Simulation summary

- (1 0 0)-oriented HgAg2SiTe2Se2 surface (space group C2): HSE06, as a correction to r2SCAN+rVV10 ionisation energy calculated with HSE06 5.16 eV, electron affinity χ of the lowest-energy surface calculated with HSE06 4.09 eV
- BaPd2Zn2 (space group Fddd), (111) surface: r2SCAN adsorption energy of intact H2S (r²SCAN) -0.59 eV
- (3 1 -2)-oriented bismuth disulfide surface (space group C2/m): r2SCAN+rVV10 surface energy 0.45 J m⁻²
- (1 1 1)-oriented L12 GaPt3 surface (space group Pm-3m): r2SCAN work function 5.06 eV
- Sc2GeSe4 (space group Fd-3m): r2SCANh calculated min. direct gap 1.42 eV, crystallographic density Dx 4.40 g/cm3, energy relative to competing phases 92 meV atom⁻¹
- CdCaSi2As4 (space group I-4): r2SCAN crystallographic density Dx 4.27 g/cm3, energy relative to competing phases 98 meV atom⁻¹, E_coh 3.38 eV per atom
- (0 0 1)-oriented Ag7Cu33 surface (space group P1): the study of adsorption in HSE06+D4 (starting from r2SCAN's structures) adsorption energy of sulfur from HSE06 with the D4 dispersion correction -1.82 eV
- (0 0 1)-oriented CuBa2O3 surface (space group Immm): r2SCAN adsorption energy of intact H2 (r²SCAN) -0.11 eV